Ba2IrO4 [I4/mmm]; SOGGA; D(E) averaged from about 0.4 eV below to about 0.4 eV above EF 0.494 states/eV per atom
InPt8 [I4/mmm]; GGA-PBEsol; E_form -0.16 eV per atom
Cu9YZr2 [R-3m], neutral copper vacancy (VCu) (site 3 of 3), 36-atom supercell, elemental reference states; r2SCAN meta-GGA; E_form 1.57 eV
TaIrRh [P63/mmc]; GGA-PBEsol; C33 535.0 GPa; C44 82.07 GPa; ν_VRH 0.332; polycrystalline longitudinal elastic wave velocity vl 5.080 km/s; transverse acoustic velocity vT in polycrystalline form 2.549 km/s; θD from the mean sound velocity 345.2 K
bixbyite Gd2O3, substitutional rhodium impurity at the gadolinium site (RhGd) (site 1 of 2), 1 in every 16 substituted; HSE06 hybrid DFT; calculated maximum gap around the Fermi energy 3.829 eV; calculated HOMO-LUMO energy gap ΔEHL 3.829 eV; total magnetic moment per cell 105 μB; maximum local spin moment 6.925 μB; vs expt.: undoped Gd2O3 (Ia-3): band gap 5.6 eV
Cu5In [P-62m], substitutional cadmium impurity at the indium site (CdIn), 1 in every 6 substituted; HSE06 hybrid DFT (remark: doubtful); energy of substitution 0.15 eV
(001)-oriented Pd2Ti surface [I4/mmm], 4.3 Å slab; r2SCAN meta-GGA; D(E) averaged from about 0.2 eV below to about 0.2 eV above EF 0.817 states/eV per atom
(100)-oriented AuPtW surface [P4/nmm], 6.9 Å slab; EAM (force field); E_surf 2.09 J/m2
SSe [P212121], substitutional antimony impurity at the sulfur site (SbS) (site 2 of 2), 1 in every 16 substituted; HSE06+D3(BJ); calculated maximum gap around the Fermi energy 0.913 eV; calculated HOMO-LUMO energy gap ΔEHL 0.830 eV; total magnetic moment per cell 1 μB; maximum local spin moment 0.292 μB
Mo4Nb5 [I4/mmm]; r2SCAN meta-GGA; V/N 16.8 Å³/atom
(110)-oriented CaIrY surface [F-43m], 11.9 Å slab; r2SCAN+D3(BJ)-ATM+SOC; calculated band gap 0.00 eV
Cu2PbSe4Zn [Fmm2]; MACE-MPA-0 (machine-learned potential); V/N 24.7 Å³/atom